Simulation summary

At the DFT (PBEsol) level, strontium palladium oxide (SrPdO3) [C2/m, #12] (biaxial ε∥ = +1%, (010) plane) shows a static permittivity of 18.
According to HSE06 hybrid DFT, Cu3SbSe4 [I-42m, #121] has an energy of formation of -0.3 eV per atom. In experiments on Cu3SbSe4 (I-42m), the formation enthalpy is -178.6 kJ/mol (298 K, EMF).
At the r2SCAN+rVV10 level, the Ta-Nb-Mn compound Ta2Nb2Mn [Fmmm, #69] shows a theoretical band gap of 0.0 eV.
According to DD-PBE0, LiTiNO [Pmmn, #59] has a theoretical smallest direct gap of 1.885 eV.
According to r2SCAN meta-GGA, hcp Al [P6_3/mmc, #194] (ε_[0001] = +0.8%, uniaxial) has a mean transverse strain of -0.076 %.
According to DFT (PBEsol), tungsten aluminum oxide (WAlO4) [Cmmm, #65] (remark: doubtful) has a density of states within about 0.4 eV of the Fermi level of 0.181 states/eV per atom.
According to N12, CuSc2AsS2 [I-4m2, #119] has a volume of 22 Å³ per atom.
According to DFT (PBEsol), ordered Cd0.2Zn0.8Se0.6Te0.4 [Imm2, #44] has a hole mass (harmonic mean over directions) of 0.183 m_e, a shear modulus (Hill average) of 23.13 GPa, a Young's modulus (Hill average) of 60.97 GPa, a Poisson's ratio (Hill average) of 0.318 and a longitudinal speed of sound in a polycrystal of 3.928 km/s.
At the r2SCAN meta-GGA level, ScAgTe2 [P-421m] shows an energy of formation of -0.9 eV per atom.
According to r2SCAN+D3(BJ), FrLiHgS2 [I-4m2] (+2.25% shear strain between [110] and [001]) has a static permittivity of 13.
At the r2SCAN meta-GGA level, GePb8C [R3m] shows a density of 8.262 g/cm³, a mean distance to the nearest neighbour of 2.723 Å, a lattice constant a of 4.543 Å, a lattice constant c of 58.79 Å and a mean distance from the Pb site to its first shell of neighbours of 2.890 Å.
At the BLYP level, the Ca-Ni-Ga compound CaNiGa6 [P4/mmm, #123] shows a density of states within about 0.2 eV of the Fermi level of 0.287 states/eV per atom.
According to HSE06 hybrid DFT, Ti5Pd [Cmmm] has a lowest optical phonon at the zone centre (negative if imaginary) of 45.47 cm⁻¹.
According to r2SCAN meta-GGA, Ag2CdSiS2Se2 [Fmm2, #42] has a lattice constant a of 7.944 Å, a lattice constant b of 8.165 Å, a lattice constant c of 11.81 Å, a density of 5.014 g/cm³ and a mean distance to the nearest neighbour of 2.334 Å.
According to DFT (PBEsol), ordered In0.5Ga0.125Al0.375P [I-4m2, #119] has a transverse speed of sound in a polycrystal of 3.136 km/s and an elastic Debye temperature of 367.5 K.
According to DFT (PBEsol), zinc tin oxide (Zn6SnO8) [Fm-3m, #225] has a hole mass (harmonic mean over directions) of 0.813 m_e, a shear modulus (Hill average) of 59.48 GPa, a Young's modulus (Hill average) of 157.9 GPa, an elastic constant C11 of 208.6 GPa and an elastic constant C12 of 124.4 GPa.